{"formula": "Cd3Zn2Se3Te2", "sg": "No. 8", "case": "-0.75% axial strain in the [100] direction", "xc": "vdW-DF-cx", "mean electron effective mass [electron masses]": 0.07}
{"formula": "C22H32O4", "sg": "P-1", "xc": "PBEsol+D3", "mean electron effective mass [electron masses]": 1.09}
{"formula": "C9H3BCl4F2N2", "sg": "P-1", "case": "at 1.5 GPa", "xc": "HSE06+D3(BJ)", "mean electron effective mass [electron masses]": 2.27}
{"formula": "Cd3HgSeTe3", "sg": "No. 156", "xc": "hybrid DFT (HSE06)", "mean electron effective mass [electron masses]": 0.07}
{"formula": "Zr2SiGeO8", "sg": "No. 119", "xc": "TPSS", "mean electron effective mass [electron masses]": 0.88}
{"formula": "Li3SbO4 (lithium orthoantimonate)", "sg": "No. 139", "xc": "DFT (LDA)", "mean electron effective mass [electron masses]": 0.60}
{"formula": "C6H9N3O2", "sg": "No. 4", "xc": "AK13", "remark": "doubtful", "mean electron effective mass [electron masses]": 4.49}
{"formula": "BaTeP2O8", "sg": "C2/m", "xc": "MS0", "mean electron effective mass [electron masses]": 1.50}